First-principles data

second transition state in the aqueous cleavage of the Si-O bond of SiH2(OSiH3)-OSiH3 (a cluster model of hydrogen silsesquioxane) by HF, 3 further explicit waters, etchant at 1 mol/L, associative path; at this point: Si-O breaks and 2 H transfers by B3LYP-D4/C-PCM -> Si–O_LG distance (LG: leaving group) 1.816 Å, modulus of the imaginary frequency ω$_i$ 480 cm^-1
first transition state in the aqueous cleavage of the Si-O bond of SiF2-O in the ring SiF2O(SiH2O)3 (a cluster model of SiO2) by F⁻, 3 further explicit waters, etchant at 1 mol/L, associative path; at this point: Si-F forms by B3LYP-D4/C-PCM -> Si–O_LG distance (LG: leaving group) 1.611 Å, modulus of the imaginary frequency ω$_i$ 80 cm^-1, interatomic distance r(Si-F) for the developing bond 2.439 Å, bond angle between the attacking and departing groups 78 °
third transition state in the aqueous cleavage of the Si-O bond of Si(OH)-O at a bridgehead of the cage Si(OSiH2O)3SiH (a cluster model of SiO2) by acid hydrolysis with H3O⁺, 3 further explicit waters, etchant at 1 mol/L, associative path; at this point: Si-O breaks and H transfer by B3LYP-D4/C-PCM -> Si–O_LG distance (LG: leaving group) 1.992 Å, modulus of the imaginary frequency ω$_i$ 469 cm^-1
first transition state in the aqueous cleavage of the Si-O bond of Si(CH3)(OH)2-OSiH3 (a cluster model of a low-k organosilicate) by water (helped by NH4⁺), 3 further explicit waters, etchant at 1 mol/L, associative path; at this point: Si-O forms and 2 H transfers by B3LYP-D4/C-PCM -> Si–O_LG distance (LG: leaving group) 1.817 Å, modulus of the imaginary frequency ω$_i$ 652 cm^-1, interatomic distance r(Si-O) for the developing bond 1.823 Å, bond angle between the attacking and departing groups 172 °
gas-phase reaction Si(CH3)3(OCH3) + Si(OH)(CH3)(OSiH3)2 → Si(CH3)(OSiH3)2(OSi(CH3)3) + CH3OH, second reactant: a molecular model of a silanol beside a methyl; surface modeled: a low-k organosilicate by ωB97X-D3(BJ) -> internuclear separation of the reacting Si–O bond in the first reactant 1.66 Å, Mayer bond order (MBO) of the reactive Si–O bond in the first reactant 1.12, Hirshfeld partial charge on the Si atom of the first reactant 0.43 e, length of the reacting H–O bond in the second reactant 0.96 Å, H-O Mayer BO (reacting bond, reactant 2) 0.93
first intermediate in the aqueous cleavage of the Si-O bond of SiF3-OB(OH)3⁻ (a cluster model of borosilicate glass) by F⁻, 3 further explicit waters, etchant at 1 mol/L, associative path; at this point: adduct by B3LYP-D4/C-PCM (remark: continuum solvation is poor at so high a charge) -> Si–O_LG distance (LG: leaving group) 1.618 Å
third transition state in the aqueous cleavage of the Si-O bond of SiH(OH)2-OSiH3 (a cluster model of hydrogen silsesquioxane) by HF, 3 further explicit waters, etchant at 1 mol/L, associative path; at this point: Si-O breaks by B3LYP-D4/C-PCM -> Si–O_LG distance (LG: leaving group) 2.279 Å, modulus of the imaginary frequency ω$_i$ 80 cm^-1
first intermediate in the aqueous cleavage of the Si-O bond of Si(OH)2F-OSiH3 (a cluster model of SiO2) by acid hydrolysis with H3O⁺, 6 further explicit waters, etchant at 1 mol/L, associative path; at this point: adduct by B3LYP-D4/C-PCM -> Si–O_LG distance (LG: leaving group) 1.649 Å
Si(OSiH$_3$)$_2$(OH)-OSiH$_3$ cluster model of SiO$_2$ in the second intermediate state of silicon–oxygen bond scission by NH$_2$O⁻ in water, 3 further explicit waters, etchant at 1 mol/L, associative path; at this point: adduct by B3LYP-D4/C-PCM -> Si–O_LG distance (LG: leaving group) 1.798 Å
the first intermediate in the aqueous cleavage of the Si-O bond of SiF3-OB(OH)2 (a cluster model of borosilicate glass) by OH⁻, 3 further explicit waters, etchant at 1 mol/L, associative path; at this point: adduct by B3LYP-D4/C-PCM -> Si–O_LG distance (LG: leaving group) 1.656 Å
third transition state in the aqueous cleavage of the Si-O bond of Si(OH)F2-OH by F⁻, 3 further explicit waters, etchant at 1 mol/L, associative path; at this point: 2 H transfers by B3LYP-D4/C-PCM -> Si–O_LG distance (LG: leaving group) 1.833 Å, modulus of the imaginary frequency ω$_i$ 1254 cm^-1
second transition state in the aqueous cleavage of the Si-O bond of Si(OH)3-OHf(OH)3 (a cluster model of a silicate of Hf) by OH⁻, 3 further explicit waters, etchant at 1 mol/L, associative path; at this point: H transfer by B3LYP-D4/C-PCM -> Si–O_LG distance (LG: leaving group) 1.726 Å, modulus of the imaginary frequency ω$_i$ 433 cm^-1
first intermediate in the aqueous cleavage of the Si-O bond of Si(NH2)2(OH)-OSiH3 (a cluster model of silicon oxynitride) by HF2⁻, 3 further explicit waters, etchant at 1 mol/L, associative path; at this point: adduct by B3LYP-D4/C-PCM -> Si–O_LG distance (LG: leaving group) 1.670 Å, interatomic distance between Si and F in the new bond 1.722 Å, entering group–reaction centre–leaving group bond angle 93 °
first intermediate in the aqueous cleavage of the Si-O bond of SiF3-OB(OH)2 (a cluster model of borosilicate glass) by acid hydrolysis with H3O⁺, 3 further explicit waters, etchant at 1 mol/L, associative path; at this point: adduct by B3LYP-D4/C-PCM -> Si–O_LG distance (LG: leaving group) 1.631 Å
intermediate in the aqueous cleavage of the Si-O bond of Si(OH)2-O in the ring Si(OH)2O(Si(OH)2O)2 (a cluster model of strained SiO2) by water, 3 further explicit waters, in pure water, associative path; at this point: adduct by B3LYP-D4/C-PCM -> Si–O_LG distance (LG: leaving group) 1.696 Å
second transition state in the aqueous cleavage of the Si-O bond of Si(OH)3-OH by F⁻ with NH4⁺, 3 further explicit waters, etchant at 1 mol/L, its parts already together, associative path; at this point: Si-O breaks and H transfer by B3LYP-D4/C-PCM -> Si–O_LG distance (LG: leaving group) 2.414 Å, modulus of the imaginary frequency ω$_i$ 34 cm^-1
intermediate in the aqueous cleavage of the Si-O bond of SiH3-OSiH3 (a cluster model of hydrogen silsesquioxane) by F⁻, 3 further explicit waters, etchant at 1 mol/L, associative path; at this point: adduct by B3LYP-D4/C-PCM -> Si–O_LG distance (LG: leaving group) 1.826 Å, interatomic distance between Si and F in the new bond 1.822 Å, entering group–reaction centre–leaving group bond angle 178 °
reactant complex of the gas-phase reaction Al(CH3CH(CH3)O)(CH3)2 + cyclo[CH2SiH2CH2SiH2] → Al(CH2SiH2CH2SiH2OCH(CH3)2)(CH3)2, singlet; second reactant: a molecular model of a carbosilane ring of two Si; surface modeled: a low-k organosilicate by ωB97X-D3(BJ) -> silicon–oxygen distance for the bond that the reaction forms 3.03 Å, MBO(Si–O) for the bond formed during the reaction 0.00
second transition state in the aqueous cleavage of the Si-O bond of Si(OH)3-OSn(OH)3 (a cluster model of a silicate of Sn) by H3PO4, 3 further explicit waters, etchant at 1 mol/L, associative path; at this point: H transfer by B3LYP-D4/C-PCM -> Si–O_LG distance (LG: leaving group) 1.654 Å, modulus of the imaginary frequency ω$_i$ 694 cm^-1
the first transition state in the aqueous cleavage of the Si-O bond of Si(OH)2-O in the ring Si(OH)2O(Si(OH)2O)2 (a cluster model of strained SiO2) by H3PO4, 3 further explicit waters, etchant at 1 mol/L, associative path; at this point: Si-O forms and H transfer by B3LYP-D4/C-PCM -> Si–O_LG distance (LG: leaving group) 1.653 Å, modulus of the imaginary frequency ω$_i$ 103 cm^-1, interatomic distance r(Si-O) for the developing bond 2.129 Å, bond angle between the attacking and departing groups 85 °
intermediate in the aqueous cleavage of the Si-O bond of Si(OH)2(O⁻)-OSiH3 (a cluster model of SiO2 in an alkali) by HF, 3 further explicit waters, etchant at 1 mol/L, associative path; at this point: adduct by B3LYP-D4/C-PCM -> Si–O_LG distance (LG: leaving group) 1.740 Å, interatomic distance between Si and F in the new bond 1.765 Å, entering group–reaction centre–leaving group bond angle 180 °
first transition state in the aqueous cleavage of the Si-O bond of Si(OH)3-OGe(OH)3 (a cluster model of SiGe's oxide) by F⁻, 3 further explicit waters, etchant at 1 mol/L, associative path; at this point: Si-F forms by B3LYP-D4/C-PCM -> Si–O_LG distance (LG: leaving group) 1.647 Å, modulus of the imaginary frequency ω$_i$ 180 cm^-1, interatomic distance r(Si-F) for the developing bond 2.160 Å, bond angle between the attacking and departing groups 85 °
the product complex of the gas-phase ligand exchange Si(OCH3)4 + Al(CH3)3 → Si(CH3)(OCH3)3 + Al(CH3O)(CH3)2, singlet by ωB97X-D3(BJ) -> Si–O separation for the bond that undergoes scission in the reaction 2.77 Å, bond order (Mayer) of the Si–O bond broken on going from reactants to products 0.07, Al–C separation for the bond that undergoes scission in the reaction 3.75 Å, bond order (Mayer) of the Al–C bond broken on going from reactants to products 0.00, silicon–carbon distance for the bond that the reaction forms 1.85 Å, MBO(Si–C) for the bond formed during the reaction 1.19
intermediate 1 in the scission of the Si-O bond of SiO$_2$ (cluster model Si(OSiH$_3$)F$_2$-OSiH$_3$) by the HF$_2$⁻ anion in an aqueous medium, 3 further explicit waters, etchant at 1 mol/L, associative path; at this point: adduct by B3LYP-D4/C-PCM -> Si–O_LG distance (LG: leaving group) 1.665 Å
second intermediate in the aqueous cleavage of the Si-O bond of Si(NH2)2(OH)-OSiH3 (a cluster model of silicon oxynitride) by acid hydrolysis with H3O⁺, 3 further explicit waters, etchant at 1 mol/L, associative path; at this point: adduct by B3LYP-D4/C-PCM -> Si–O_LG distance (LG: leaving group) 1.664 Å
second transition state for HF-assisted hydrolysis of the Si–O bond in the SiO$_2$ cluster model Si(OH)F$_2$-OSiH$_3$ in aqueous solution, 3 further explicit waters, etchant at 1 mol/L, associative path; at this point: 3 H transfers by B3LYP-D4/C-PCM -> Si–O_LG distance (LG: leaving group) 1.649 Å, modulus of the imaginary frequency ω$_i$ 492 cm^-1
first transition state in the aqueous cleavage of the Si-O bond of Si(CH2SiH3)(OH)2-OSiH3 (a cluster model of a low-k film or a silane's monolayer) by F⁻, 3 further explicit waters, etchant at 1 mol/L, associative path; at this point: Si-F forms by B3LYP-D4/C-PCM -> Si–O_LG distance (LG: leaving group) 1.701 Å, modulus of the imaginary frequency ω$_i$ 123 cm^-1, interatomic distance r(Si-F) for the developing bond 2.151 Å, bond angle between the attacking and departing groups 174 °
second transition state in the aqueous cleavage of the Si-O bond of Si(OH)2-O in the ring Si(OH)2O(Si(OH)2O) (a cluster model of strained SiO2) by HF2⁻, 3 further explicit waters, etchant at 1 mol/L, associative path; at this point: Si-O breaks and H transfer by B3LYP-D4/C-PCM -> Si–O_LG distance (LG: leaving group) 2.168 Å, modulus of the imaginary frequency ω$_i$ 189 cm^-1
the second transition state in the aqueous cleavage of the Si-O bond of SiF3-OSO2OH (a cluster model of SiO2 in sulfuric acid) by water, 3 further explicit waters, in pure water, associative path; at this point: H transfer by B3LYP-D4/C-PCM -> Si–O_LG distance (LG: leaving group) 1.687 Å, modulus of the imaginary frequency ω$_i$ 278 cm^-1
fifth transition state in the aqueous cleavage of the Si-O bond of Si(OH)F2-OSiH3 (a cluster model of SiO2) by H2F3⁻, 3 further explicit waters, etchant at 1 mol/L, associative path; at this point: Si-O breaks and H transfer by B3LYP-D4/C-PCM -> Si–O_LG distance (LG: leaving group) 2.811 Å, modulus of the imaginary frequency ω$_i$ 53 cm^-1
third intermediate in the aqueous cleavage of the Si-O bond of Si(OH)2-O in the ring Si(OH)2O(SiH2O)4 (a cluster model of SiO2) by water, 3 further explicit waters, in pure water, associative path; at this point: adduct by B3LYP-D4/C-PCM -> Si–O_LG distance (LG: leaving group) 1.980 Å
SiHCl$_3$ + HCOOH → SiHCl$_2$OCHO + HCl (gas-phase protonolysis) by ωB97X-D3(BJ) -> r_Si–O (new bond in product 1) 1.67 Å, Mayer bond order (MBO) of the newly formed Si–O bond in the first product 1.11, net atomic charge of Si in the first product by Hirshfeld partitioning 0.41 e, r_H–Cl (new bond in product 2) 1.28 Å, MBO of the newly formed H–Cl bond in product 2 0.99